{"formula": "monoclinic K3Tl7Cl10 (potassium thallium chloride)", "sg": "Cm, #8", "xc": "r²SCAN+rVV10", "formation energy from the elements [eV/atom]": -1.46}
{"formula": "MnAs2O6", "sg": "C2/c", "xc": "r²SCAN+U", "theoretical density [g/cc]": 4.08}
{"formula": "tetragonal Pd2BaGeP", "sg": "P4/nmm, #129", "xc": "r2SCAN", "net spin moment [Bohr magnetons per atom]": 0.00}
{"formula": "tetragonal Ba2LuPaO6 (barium lutetium protactinium oxide)", "sg": "I4/m, #87", "xc": "r2SCAN", "net spin moment [Bohr magnetons per atom]": 0.00}
{"formula": "rhombohedral TlTmSe2 (thallium thulium selenide)", "sg": "R-3m, #166", "xc": "r²SCAN+rVV10", "mean atomic volume [Å³/atom]": 27.8}
{"formula": "orthorhombic SrCuScSe3 (strontium copper scandium selenide)", "sg": "Cmcm, #63", "xc": "HSEsol", "calculated lowest direct bandgap [eV]": 1.74, "theoretical density [g/cc]": 5.45, "formation energy with respect to competing phases [meV atom⁻¹]": -38}
{"formula": "monoclinic Ba2Cu2ThSe5 (barium copper thorium selenide)", "sg": "C2/m, #12", "xc": "DD-r²SCANH with spin-orbit coupling", "bandgap difference (lowest direct − fundamental, DD-r2SCANH) [eV]": 0.15}
{"formula": "orthorhombic PbHgIn2Te4 (lead mercury indium telluride)", "sg": "I222, #23", "xc": "r²SCAN+rVV10", "theoretical density [g/cc]": 7.78, "formation energy with respect to competing phases [meV atom⁻¹]": 107, "cohesive energy [eV/atom]": 2.68, "DOS at EF [per eV per atom]": 0.02}